DFT results

r²SCAN predicts that monoclinic LaInS3 [P21/m] has an effective electron mass in the b direction of 0.45 m₀, an electron mass 3° off the c-axis of 0.70 m₀ and an effective mass of conduction electrons along a direction inclined 3° to the reciprocal lattice vector a* of 1.1 m₀.

r2SCAN+rVV10 predicts that cubic BaGe2S5 [Fd-3m] has a pressure derivative of the band gap of -47.3 meV/GPa, a calculated band gap volume deformation potential of 1.60 eV, a calculated volume deformation potential of the minimum direct band gap of 1.60 eV and an inverse volume compressibility of 33.8 GPa.

r2SCAN+rVV10 gives orthorhombic BaBiSe3 [P212121] a formation energy of -1.23 eV/atom.

r²SCAN gives orthorhombic Pd14AuSn [Amm2] a magnetization of 0.14 T and a spin polarization of the density of states at the Fermi level of -56 %.

HSE06 gives cubic CaPd3Rh4O12 [Im-3] a calculated Eg of 0.00 eV.

r²SCAN predicts that monoclinic lithium peroxide [C2/m] has an energy spacing of the two uppermost valence bands of 0.65 eV.

r²SCAN predicts that tetragonal Li3Pd2Sb [I41/amd] has a formation energy of -0.57 eV/atom.

r²SCAN predicts that hexagonal Ti2InN [P63/mmc] has an average Ti Bader charge of 1.41 e, an average In Bader charge of -0.87 e and an average N Bader charge of -1.95 e.

r²SCAN gives B2 MnNi [Pm-3m] (remark: metallic, and in good metals electrons carry most of the heat) an electronic thermal conductivity at room temperature from the Wiedemann–Franz law (PBEsol) of 230 W/m·K, a bulk/shear modulus ratio of 2.17, a longitudinal sound velocity of 5.68 km/s, a vt of 3.03 km/s, an average sound velocity of 3.39 km/s, a θ_Debye of 435 K and a theoretical minimum κL of 1.2 W/m·K. Experiment gives MnNi (L1_0, P4/mmm) a Debye temperature of 422 K (calorimetric, low-temperature specific heat).

r2SCAN shifted to the HSE06 gap predicts that rhombohedral Rb3Y3PuO8 [R-3m] has a refractive index in the long-wavelength limit of 1.76, a high-frequency dielectric constant of 3.11, a real refractive index (589 nm) of 1.79, a long-wavelength Δn of 0.105, a double refraction for 589 nm light of 0.116 and an Abbe value of 43.

r2SCAN+U predicts that tetragonal Ca2CrF6 [P42/mnm] has an average volume per atom of 14.7 Å³/atom.

r²SCAN predicts that tetragonal WMnIr2 [I4/mmm] has a DOS(EF) (with SOC) of 0.61 per eV per atom and a cohesive energy with SOC of 6.23 eV/atom.